Simulation summary

crystal & symmetry & functional & result \\
\hline
BaZr2N3 & Immm, No. 71 & r²SCAN & Re εr at 633 nm wavelength 3.0; optical dielectric constant (imaginary part, 633 nm) 4.5 \\
Ag2CdGeTe2Se2 & C2, No. 5 & r2SCAN+rVV10 & unsigned quadrupole coupling constant (QCC) of Ge 0.972 MHz; max. NQR freq. (Ge) 0.162 MHz; electric field gradient (EFG) Vzz at tellurium nuclei 45.9 ×10²¹ V/m²; ηQ(Te) 0.41; electric field gradient (EFG) Vzz at selenium nuclei 28.7 ×10²¹ V/m²; ηQ(Se) 0.44 \\
ordered Cd0.5Zn0.5S & R3m, No. 160 & r2SCAN + spin-orbit coupling & valence-band spin splitting 0.00 meV; conduction-band spin splitting 0.00 meV \\
Al6Ge5 & R-3c, No. 167 & r²SCAN & K0 74 GPa \\
NaAgRuCl6 & P-31c & r²SCAN & volume per atom 23 A^3/atom \\
La2Pd4Zn3In & P-4m2 & r²SCAN & bandwidth of hyperbolic dispersion 0.00 eV; mean interband ε″ (800–2500 nm) 44 \\
NiCuAuZn & F-43m & r²SCAN & reflectivity for light of wavelength 450 nm 59 %; reflectivity for light of wavelength 550 nm 60 %; reflectivity for light of wavelength 633 nm 56 %; reflectivity for light of wavelength 650 nm 55 % \\
Sc2Cu4Zn3 & C2/m & r²SCAN & unscreened plasma energy of the conduction electrons 4.49 eV; lowest bare plasma energy over all polarisations 4.07 eV; lowest plasmon energy 13.37 eV; plasmonic FOM (−Re ε/Im ε) at 633 nm 0.69; absorptance averaged over the solar spectrum in the opaque limit 38 %; visible light transmission (VLT) through a 10 nm film 38 % \\
Y4N2SeS2 & C2/m & r²SCAN & me* (DOS) 1.7 m₀; conduction band effective density of states Nc at 300 K 5.7e+19 cm^-3; energy difference between the first and second conduction bands 0.81 eV; mh 0.69 m₀; density-of-states mass md* for holes 0.98 m₀; VB effective density of states at 300 K 2.4e+19 cm^-3 \\
VMoB & Pnma, No. 62 & r²SCAN & V 3d electron count per atom (filled states) 3.9; occupied V 3d band center relative to the Fermi level -2.28 eV; Mo 4d electron count per atom (filled states) 5.2; occupied Mo 4d band center relative to the Fermi level -3.00 eV; B 2p electron count per atom (filled states) 2.6; occupied B 2p band center relative to the Fermi level -3.58 eV \\
TiV4Si3 & I4/mcm & r²SCAN & Ti 3d electron count per atom (filled states) 3.1; occupied Ti 3d band center relative to the Fermi level -1.78 eV; V 3d electron count per atom (filled states) 4.0; occupied V 3d band center relative to the Fermi level -1.81 eV; Si 3p electron count per atom (filled states) 3.1; occupied Si 3p band center relative to the Fermi level -3.69 eV \\
YRh4Ga2 & Pnma, No. 62 & r²SCAN & plasma frequency 2.39 eV; root-mean-square Fermi velocity 2.64 ×10⁵ m/s; interconnect figure of merit ρλ 24.6 ×10⁻¹⁶ Ω m²; minimum unscreened plasma frequency 2.07 eV; largest principal plasma frequency 2.71 eV; ρ × λ (best axis) 19.0 ×10⁻¹⁶ Ω m² \\
LaMnN2 & P1, No. 1 & r2SCAN shifted to the HSE06 gap & calculated E_onset − Eg 0.15 eV; absorption threshold for vertical transitions at α = 10 μm⁻¹ 1.33 eV; direct absorption coefficient at 589 nm 31 per μm; maximum theoretical PV efficiency for a 0.5-micrometer-thick absorber (direct absorption only) 28.0 % \\
YPtAl & Pnma, No. 62 & r²SCAN & density of states at the Fermi level with spin-orbit coupling 0.46 per eV per atom; E_coh (SOC) 5.51 eV per atom \\
BiU3N4 & P4/mmm, No. 123 & r²SCAN & volume per atom 17 A^3/atom \\
Hf5CuZn4 & P4/mmm, No. 123 & r²SCAN & Hf 5d electron count per atom (filled states) 3.5; occupied Hf 5d band center relative to the Fermi level -2.04 eV; Cu 3d electron count per atom (filled states) 9.6; occupied Cu 3d band center relative to the Fermi level -3.44 eV; Zn 3d electron count per atom (filled states) 9.9; occupied Zn 3d band center relative to the Fermi level -7.45 eV \\
scolecite (CaAl2Si3O10·3H2O) & - & r²SCAN & me* (DOS) 0.51 m₀; conduction band effective density of states Nc at 300 K 9.2e+18 cm^-3; energy difference between the first and second conduction bands 1.62 eV; mh 10 m₀; density-of-states mass md* for holes 12 m₀; VB effective density of states at 300 K 1e+21 cm^-3 \\
ScHfC & Pmmn, No. 59 & r²SCAN & Re εr at 633 nm wavelength 0.04; optical dielectric constant (imaginary part, 633 nm) 11 \\
Pd3PtAu6 & P21/m & r²SCAN & density of states at the Fermi level with spin-orbit coupling 0.42 per eV per atom \\
TmNi4P2 & P4_2/mnm, No. 136 & r²SCAN & ρλ along the worst axis 19.5 ×10⁻¹⁶ Ω m² \\
MnSbSe4 & C2/m, No. 12 & r2SCAN+rVV10 & logarithmic volume derivative of the magnetic moment 0.47; inverse volume compressibility 30.0 GPa \\
CoV2F9 & C2, No. 5 & r2SCAN+U & average Bader volume per Co atom 8.9 Å³; average Bader volume per V atom 7.1 Å³; average Bader volume per F atom 15.0 Å³ \\
MoSBr & F-43m, No. 216 & r²SCAN & average Bader volume per Mo atom 13.4 Å³; average Bader volume per S atom 22.3 Å³; average Bader volume per Br atom 27.2 Å³ \\
BaScBi & I4/mmm, No. 139 & r2SCAN+rVV10 & unsigned quadrupole coupling constant (QCC) of Sc 15.6 MHz; max. NQR freq. (Sc) 3.18 MHz; electric field gradient (EFG) Vzz at bismuth nuclei 1.34 ×10²¹ V/m²; ηQ(Bi) 0.00; unsigned quadrupole coupling constant (QCC) of Bi 13.7 MHz; max. NQR freq. (Bi) 2.29 MHz \\
NiSb2O6 & P42/mnm & r2SCAN+U & effective hole mass parallel to the ab plane 16 m₀; hole effective mass along c 8.7 m₀ \\
ZrTeSeS & P2_1/m, No. 11 & r2SCAN+rVV10 & Im ε_inter at ħω = 3 eV 11; Im ε_inter at ħω = 5 eV 9.7 \\
SrAgSn2 & Cmcm, No. 63 & r²SCAN & calculated E_gap with SO coupling 0.00 eV \\
Li2PdH4 & I4/mmm, No. 139 & r²SCAN & electron effective mass in the ab plane 0.31 m₀; me*[001] 0.52 m₀ \\
C8H11ClN4S & P-1, No. 2 & r2SCAN+rVV10 & energy above the convex hull 242 meV per atom; energy of cohesion 4.52 eV per atom; ρ_calc 1.54 g/cm³ \\
CaLaV2O6 & Pm, No. 6 & r2SCAN+U & La 5d electron count per atom (filled states) 1.2; VBM-referenced center of mass of the occupied La 5d partial DOS -4.91 eV; La 4f electron count per atom (filled states) 0.2; VBM-referenced center of mass of the occupied La 4f partial DOS -3.78 eV; V 3d electron count per atom (filled states) 3.0; VBM-referenced center of mass of the occupied V 3d partial DOS -3.57 eV \\
NbPtAu & Cmcm, No. 63 & r²SCAN & Nb-4d N(EF) per eV per Nb atom 0.98; Pt-5d N(EF) per eV per Pt atom 0.31; Au-5d N(EF) per eV per Au atom 0.17 \\
MoCr7 & R-3m, No. 166 & HSE06 & calculated band gap Eg 0.0 eV \\